double perovskite La2MnCrO6 by HSE -> calculated bandgap 2.0 eV
Ag1 Ca2 Ga1 (Amm2, no. 38) by r²SCAN -> Ag-site Vzz -13.4 ×10²¹ V/m², ηQ(Ag) 0.68, Ga-site Vzz 7.09 ×10²¹ V/m², ηQ(Ga) 0.57, modulus of the gallium nuclear quadrupole coupling e²Qq/h 29.3 MHz, highest-frequency Ga NQR line 15.4 MHz